First-principles data

crystal; symmetry; case; functional; result
niobium(II) oxide; Pm-3m; -1% uniaxial strain along [111]; DFT-PBEsol; "resistivity times mean free path, ρλ (along c) 10.13 10⁻¹⁶ Ω m²; energy relative to the unstrained cell 1.144 meV/atom; uniaxial stress, positive in tension -3.091 GPa"
Y2AuCu3; P4mm; -; DFT-r2SCAN; resistivity times mean free path, ρλ (along c) 24.88 10⁻¹⁶ Ω m²